Computed values

amorphous InGaZnO4 of low density (5.53 g/cm³), In atom (bonded to 6 O at 2.04 to 2.61 Å), defect-free, quenched sample 7 by HSE06 on r2SCAN geometries (remark: such values missed their lab check, which had only other elements; a learned potential made the glass) → QCC C_Q for In-115 193 MHz
amorphous In2O3, In atom (bonded to 5 O and 1 H; to 4 O without the defect; 2.04 Å from the defect) at interstitial H (charge -1; as H on metal; nearest metals In at 1.9 Å, In at 2.0 Å, In at 2.9 Å, In at 3.1 Å and In at 3.1 Å) by HSE06 on r2SCAN geometries (remark: such values missed their lab check, which had only other elements; a learned potential made the glass; usually not the lowest form at this charge) → QCC C_Q for In-115 -290 MHz
NbPd₂ (Immm, #71), axes labelled in order of increasing length, a to c by RPBE → cell parameter a 2.873 Å, b-axis lattice constant 3.971 Å, lattice parameter c 8.530 Å
gaseous tetramethoxohafnium (Hf(OMe)4), Hf atom (bonded to 4 O), isolated-molecule calculation by HSE06 ΔSCF on r2SCAN+rVV10 geometries (remark: its lab check passed, but lacked some of these elements; its calibration, in a metal, may not carry over; less sure for a transition metal in a compound) → Hf 4f7/2 binding energy (referenced to the vacuum level, calibrated to one measured line) 21.55 eV
gaseous Ga2(mmp)2(Me)4 in the saturated vapor over solid Ga2(mmp)2(Me)4, molecular crystal, space group P21/c, 2 formula units per primitive cell, hypothetical packing copied from the In analogue by r2SCAN-D4//rev-vdW-DF2 (remark: the same calculation in rev-vdW-DF2 missed its lab check on differences between like compounds; melting and decomposition are ignored; this method overstates metal-organics' vapor pressures, on average over tenfold) → yi at T_sat(1 Torr) 1
wurtzite zinc oxide, Rh replacing Zn by DD-RSH-CAM (remark: a further charge may be stable) → highest thermodynamically stable charge state 3 e, lowest stable charge state 0.00 e
SiCl2F2 adsorbed on Si-terminated C49-TiSi2(021) (axes a < c < b) by optB88-vdW//rev-vdW-DF2 (remark: the same calculation in rev-vdW-DF2 missed its lab check on binding energies) → adsorption free energy in the harmonic approximation at 200 °C and 10 Pa 0.82 eV, adsorption free energy in the harmonic approximation at 300 °C and 10 Pa 1.05 eV, adsorption free energy in the harmonic approximation at 400 °C and 10 Pa 1.28 eV
bare W(110) slab, Mo(CO)6 adsorbed on a full inhibitor layer of acetylacetone (enol) (bound by Hacac → C5H7O2* + ½ H2; 2.7 per nm²), in-plane cell area 1.48 nm² by transition-state theory on optB88-vdW//r2SCAN+rVV10 (remark: not checked against measurements; with estimated vibrations) → base-10 logarithm of the rate constant for desorption of the intact molecule in s⁻¹ at 150 °C 11.8, base-10 logarithm of the rate constant for desorption of the intact molecule in s⁻¹ at 250 °C 12.7
polar orthorhombic (Pca21) HfO₂ with Ce on 6.25% of the cation sites, ε = -3% (biaxial), (111) film, Hf₃₀Ce₂O₆₄ SQS supercell, uniform P reversal, spacer and polar layers trading places by DFT (LDA) (remark: the same calculation in r2SCAN+rVV10 missed its lab check; real films switch at far lower fields) → theoretical intrinsic coercivity from the steepest slope of the polarization-reversal path, forward 9.0 MV/cm, intrinsic Ec from the steepest slope of the path (backward) 9.1 MV/cm
Bi_6 on monolayer h-BN, most stable three-dimensional or standing geometry by r2SCAN+rVV10 → r_min(Bi-Bi) within the cluster 3.01 Å, shortest distance to a surface N atom 3.68 Å, Σq_Bader over the cluster atoms 0.07 e, Σm_Hirshfeld over the cluster atoms (spin only) 0.0 μB, cluster–support adhesion energy, E_adh (gas-phase cluster fixed in the adsorbed geometry as reference, positive for binding) 0.74 eV
B-doped silica glass with B/Si = 4/15 (simulated as Si₃₀B₈O₇₂), reaction Si-O + HF → Si-F + H-O of one molecule with one Si-O bond, initial state with the molecule next to one representative site: d(Si–O) = 1.63 Å, ∠Si–O–Si = 126°, attacked Si neighbors 4 O, leaving O neighbors 2 Si by r2SCAN+rVV10 (remark: the glass is a bond-switching model) → Si···O separation of the attacked centre and the leaving atom 1.65 Å, r(Si_attacked–F_molecule) 4.01 Å, distance between the attacking molecule's fluorine and the transferring hydrogen 0.94 Å, distance d(O–H) between the leaving and transferred atoms 1.81 Å
β-Si3N4 (P63/m), P on N's site, on the N site with 3 Si neighbours at a mean 1.73 Å, net spin 1 μB at charge +1 and 0 μB at charge 0, in a metastable form at charge 0 by HSE06 + one-dimensional multiphonon theory (remark: one charge is never the lowest (negative U); such values missed their lab check badly, and real capture can be far faster) → hole capture cross-section σp at room temperature via direct multiphonon emission, defect charge q = 0 before capture 2e-18 cm², hole capture cross-section σp at 150 K via direct multiphonon emission, defect charge q = 0 before capture 2e-18 cm², hole capture cross-section σp at 450 K via direct multiphonon emission, defect charge q = 0 before capture 3.1e-18 cm², Cp (300 K, direct multiphonon capture, defect charge q = 0 before capture) 2.3e-11 cm³/s, local Arrhenius activation energy of the cross-section for capturing a hole at charge 0, near 300 K 0.02 eV